DFT results

## Al3N8P3 (P4_332)
HSE results
theoretical minimum direct band gap: 4.62 eV
calculated density: 4.01 g/cm³
energy relative to competing phases: 95 meV/atom

## Sr5O4 (P-3m1)
r²SCAN results
theoretical bandgap: 0.00 eV

## Cd4Co2S18SnZn11 (P3m1)
r²SCAN results
maximum local magnetic moment: 2.35 μ_B
magnetic polarization J: 0.00 T
energy of the lowest non-ferromagnetic order relative to the ferromagnetic state: -81 meV per magnetic atom

## CoFeO5V (Pnma)
r²SCAN results
calculated density: 4.07 g/cm³
energy relative to competing phases: 35 meV/atom
crystal binding energy relative to isolated atoms: 5.46 eV/atom

## MgMo2O7 (P21/c)
HSE results
theoretical bandgap: 5.05 eV

## NiCu3Au4 (P4/mmm)
r²SCAN results
modulus of elasticity in shear: 35 GPa
E: 97 GPa

## V3Co2Pd2Cu (P4/mmm), double counting: fixed, bands: pbesol, kelvin: 600
PBEsol+DMFT at 600 K with a fixed double counting results
magnetic-ion contribution to the states at the poorer edge of the DMFT gap (0 if there is no gap or a wide band sets it): 0.00 %

## BiNaO2 (C2/c), gap: G0W0
the Bethe-Salpeter equation (on r2SCAN's bands) results
Eb^BSE (lowest singlet exciton): 0.190 eV
offset above S1 of the lowest singlet exciton that is not optically dark: 155 meV

## As6I2MgO18Sr3 (P3)
HSE results
theoretical minimum direct band gap: 1.00 eV

## BiMn2O6 (P-31m)
r2SCAN+U results
E_f: -1.65 eV/atom

## FeO5ScTa (Cmc2_1)
r2SCAN+U results
theoretical minimum direct band gap: 2.31 eV

## CuO3Si (Cmcm)
r2SCAN+U results
calculated density: 4.03 g/cm³
energy relative to competing phases: 23 meV/atom

## CO3Ti (P-1)
r2SCAN+U+rVV10 results
calculated density: 3.05 g/cm³
energy relative to competing phases: 90 meV/atom

## Bi2MoO5 (P1)
r2SCAN+rVV10 results
volume per atom: 15.2 Å³ per atom

## PSe6Sr2Y (Cmc2_1)
r²SCAN results
E_f: -1.50 eV/atom

## Co2O4Si (Fddd)
r²SCAN results
stabilization energy of the best altermagnetic state over the best non-altermagnetic state: -2.5 meV per magnetic atom